## Hf_Mo defect in a free-standing 2H-MoS2 monolayer
rev-vdW-DF2 results
remark: such values missed their lab check
(+1/0) charge transition level above the VBM: -0.23 eV
(+1/0) charge transition level below the CBM: 1.96 eV
defect level ε(+1/0) with respect to the vacuum level: -6.39 eV
(0/-1) charge transition level above the VBM: 0.66 eV
(0/-1) charge transition level below the CBM: 1.07 eV
defect level ε(0/-1) with respect to the vacuum level: -5.50 eV

## the gas-phase dissociative ionization e⁻ + HfCl(OMe)2 → Hf(OMe)2 + Cl⁺ + 2 e⁻
CCSD(T)//ωB97X-D3(BJ) results
remark: not checked against measurements
thermochemical threshold at 0 K: 17.86 eV

## bare monoclinic HfO2(001), etch step *OH + *OH → *O + H2O(g) (H2O forming from OH and a neighbouring OH; once the site has reacted with 2 HBr), 1.06 nm² cell
transition-state theory on ωB97M-V//r²SCAN+rVV10 results
remark: not checked against measurements; the initial surface may have a lower form; the products lie above the transition state; the surface is metastable, as it has a lower form
log10 of the rate constant of the barrier-crossing step at 25 °C, with k in s⁻¹: -11.4
log10 of the rate constant of the barrier-crossing step at 250 °C, with k in s⁻¹: -0.9
log10 of the rate constant of the barrier-crossing step at 600 °C, with k in s⁻¹: 4.6

## amorphous oxide with a metal composition of In:Ga:Zn = 3:1:1, O atom (bonded to 4 In; 3.72 Å from the defect) at interstitial H (charge -1; as a hydroxyl; nearest metals In at 2.7 Å, In at 2.7 Å, In at 3.0 Å, In at 3.3 Å and In at 3.5 Å)
HSE06 on r²SCAN geometries results
remark: such values missed their lab check; a learned potential made the glass; it may ionize in a larger cell; metals trap two of the electrons, and in HSE06 such forms are almost never as stable as charge +1
C_Q (e²qQ/h) of ¹⁷O: 2.84 MHz